DFT results

Compound, Space group, System, Method, Remark, Formation enthalpy [eV]
RuTa2, "Cmcm, No. 63", "neutral missing Ru atom, 36-atom supercell, Ru-rich conditions", PET-MAD-S 1.6 (machine-learned potential), -, 2.8
Ti2MnFeRh2Al2, P-4m2, "neutral Fe-on-Mn antisite, 32-atom cell, from the pure elements", SevenNet-0 (machine-learned potential), -, -0.3
ZnSc3O, "P63/m, No. 176", "neutral N interstitial, vs. pure elements, 30 atoms/cell", PBEsol, -, -2.6
PdV2, "Fd-3m, No. 227", "neutral vanadium-on-Pd antisite defect, 24-atom supercell, V-rich conditions", AM05, doubtful: it includes the strain energy of another functional's geometry, 0.3